First-principles data

r2SCAN+rVV10 gives Sr8As2N3 (No. 12) a theoretical band gap of 0.00 eV.

r2SCAN meta-GGA gives BaLaInO4 (Pca21) a bulk over shear modulus of 2.52, a longitudinal sound speed of 5.06 km/s, a transverse sound speed of 2.58 km/s, a mean sound speed of 2.89 km/s, a Debye temperature of 338 K and a minimum lattice thermal conductivity of 0.88 W/(m K).

r2SCAN meta-GGA predicts that NbV2Pt (No. 131) has a colour CIELAB (L*) of 84, a colour CIELAB (a*) of -1, a colour CIELAB (b*) of 2 and a colour CIELAB (C*) of 2.

r2SCAN meta-GGA predicts that SrHfO3 (No. 62) has a quadrupole coupling size (Hf) of 205 MHz and a highest NQR line (Hf) of 43.1 MHz.

r2SCAN meta-GGA predicts that PaH2Te (No. 59) has a resistivity times mean free path along worst axis of 766 ×10⁻¹⁶ Ω m² and a spin polarisation of current of 100 %.

r2SCAN+rVV10 predicts that Tl3Sc3HfSe8 (No. 166) has a mean Bader charge (Tl) of 0.60 e, a mean Bader charge (Sc) of 1.80 e, a mean Bader charge (Hf) of 2.11 e and a mean Bader charge (Se) of -1.16 e.

r2SCAN+rVV10 predicts that Sc3CF3 (R-3) has an elastic constant (C15) of 0.2 GPa.

r2SCAN meta-GGA gives Pt5Cu3 (No. 166) (remark: metallic, and in good metals electrons carry most of the heat) a bulk over shear modulus of 2.68, a longitudinal sound speed of 4.50 km/s, a transverse sound speed of 2.25 km/s, a mean sound speed of 2.52 km/s, a Debye temperature of 311 K and a minimum lattice thermal conductivity of 0.86 W/(m K).